Computed values

MACE-MPA-0 (machine-learned potential) run on LaScRu2O6 [R3] finished: min. optical phonon freq. at Γ (imag. as negative) = 100.2 cm-1
revTPSS run on Bh-ordered CoPt finished: calculated E_gap = 0.0 eV; vs experiment: CoPt (phase not stated): band gap = 0 eV (metallic, no gap)
r2SCAN+rVV10 run on SrNdV2O5 [P4/mmm] (remark: doubtful: it includes the strain energy of another functional's geometry) finished: formation energy per atom = -3.0 eV atom⁻¹
EAM (force field) run on Co4Al3Fe [P4/mmm] (remark: without LO-TO splitting) finished: highest optical phonon frequency at Γ = 360 cm-1
r2SCAN run on Pt4SiGe3 [Pm], +3% biaxial strain in the (100) plane finished: electronic density of states near the Fermi level (within about 0.2 eV) = 0.310 states/eV per atom, ΔE vs. the undeformed cell = 18.28 meV atom⁻¹, mean in-plane normal stress in the tension-positive convention = 5.915 GPa
optB86b-vdW run on CoNi2 [Fm-3m] (remark: doubtful: it includes the strain energy of another functional's geometry) finished: formation energy per atom = 0.5 eV atom⁻¹
PBE run on AuGaBi2 [P3m1] finished: electronic density of states near the Fermi level (within about 0.2 eV) = 0.496 states/eV per atom
rigid-ion Morse (force field) run on TiSiO4 [C2], +1.5% biaxial strain in the (001) plane finished: ΔE vs. the undeformed cell = 5.440 meV atom⁻¹, mean in-plane normal stress in the tension-positive convention = 2.882 GPa
SevenNet-0 (machine-learned potential) run on YMoSi [P4/nmm] (remark: doubtful: the cell is unstable against strain in DFT) finished: Hill-averaged shear modulus GH = 26.58 GPa, modulus of elasticity (Hill average) = 72.21 GPa, single-crystal elastic constant C11 = 106.4 GPa, single-crystal elastic constant C12 = 85.13 GPa, single-crystal elastic constant C13 = 62.29 GPa, single-crystal elastic constant C33 = 132.3 GPa
SevenNet-l3i5 (machine-learned potential) run on Ni3Pd [Pmmn] (remark: without LO-TO splitting) finished: highest optical phonon frequency at Γ = 262 cm-1
rSCAN run on Sn2Se3Te [P3m1], on the lattice of Mo2Se3Te finished: calculated E_gap = 0.0 eV
PBE run on beta1-NiZn, +3% biaxial strain in the (001) plane, other dimensions held finished: electronic density of states near the Fermi level (within about 0.2 eV) = 0.337 states/eV per atom, Fermi-surface average of vF = 6.774 10⁵ m/s, ΔE vs. the undeformed cell = 18.04 meV atom⁻¹, mean in-plane normal stress in the tension-positive convention = 7.787 GPa
r2SCAN+D3(BJ)-ATM run on Hf2SnSiO8 [I-4m2] finished: average electron effective mass = 0.58 m_0
HSE06@PBE run on MoS2, nanosheet finished: calculated min. direct gap = 2.179 eV
LDA run on AuAgHg2 [Pmm2] finished: DOS at the Fermi level = 0.336 states/eV per atom, Fermi-surface average of vF = 11.20 10⁵ m/s
optB88-vdW run on WMoS4 [P-6m2] finished: volume per atom = 18 Å^3/atom